Calculated properties

DFT-PBEsol gives HgZn4Se4Te (Cm) a lattice constant a of 7.086 Å, a lattice constant b of 4.094 Å, a lattice constant c of 17.15 Å, a density of 6.104 g/cm³, a mean distance to the nearest neighbour of 2.485 Å and a mean distance from Se to its 4 nearest neighbours of 2.482 Å.